Computed values

Formula; Space group; System; Method; Work function Φ [eV]
tetragonal MoWTa; I4mm, no. 107; (100) facet, 9.5 Å thick layer; r²SCAN+rVV10; 4.32
CrSi2-type tantalum digermanide; -; (0001) facet, 6.7 Å thick layer; r²SCAN; 4.35